Computed values

BaLa2Si6 in P6/mmm was studied in r2SCAN, where its magnitude of the La quadrupole coupling constant equals 8.24 MHz, its highest nuclear quadrupole resonance frequency of lanthanum equals 1.76 MHz, its electric field gradient Vzz at Si equals -3.21 ×10²¹ V/m² and its Si-site field-gradient asymmetry parameter equals 0.26.
Within r2SCAN, Y6Mn2In in Immm is found to have a ΔEf of -0.15 eV/atom.
Within r2SCAN+U, MgRhPuO6 in P-31c is found to have an average Bader charge of Mg of 1.78 e, an average Bader charge of Rh of 1.48 e, an average Bader charge of Pu of 2.68 e and an average Bader charge of O of -0.99 e.
Within r2SCAN, Sr2IrCuN in P4/mmm is found to have an imaginary dielectric function ε2 (interband only) at 3 eV of 8.1 and an imaginary dielectric function ε2 (interband only) at 5 eV of 2.8.
Within HSE06, K3Ba2UO6 in C2/m is found to have a size of the largest magnetic moment inside any uranium atomic sphere of 0.89 μ_B.
Within r2SCAN, Bi3In5S12 in C2/m is found to have a slope of Eg versus pressure of -5.4 meV/GPa, a calculated band gap volume deformation potential of 0.24 eV, a calculated direct-gap volume deformation potential aV of 0.67 eV and a bulk modulus of elasticity of 43.7 GPa.
Within r2SCAN, Ti2Ni9Cu in P4/mmm is found to have a dNN(Ni–Cu) of 2.48 Å, a shortest Ni–Ni bond length of 2.48 Å and a dNN(Ti–Ni) of 2.49 Å.
Cs2PdI2Cl2 in Pmm2 was studied in r2SCAN+rVV10, where its effective hole mass parallel to a equals 1.8 m_0, its b-axis hole mass mh,b equals 5.0 m_0 and its hole mass parallel to the c-axis equals 10 m_0.
pre-perovskite lead titanate was studied in r2SCAN, where its ab-plane hole mass equals 0.98 m_0 and its hole mass parallel to the c-axis equals 2.3 m_0.
In6SnCl8 in R-3 was studied in r2SCAN+rVV10, where its ΔEf equals -1.00 eV/atom.
Within r2SCAN+rVV10, La4SbAsSe2 in P2/m is found to have a La 5d electron count per atom (filled states) of 2.0, a La 4f electron count per atom (filled states) of 0.2, an occupied La 4f band center relative to the Fermi level of -2.19 eV, a Sb 5s electron count per atom (filled states) of 1.4, an occupied Sb 5s band center relative to the Fermi level of -9.25 eV and a Sb 5p electron count per atom (filled states) of 3.6.
Within r2SCAN+rVV10, Ba4TiAs4 in P4_2/nmc is found to have an energy separation ΔE to the next valence band of 0.00 eV.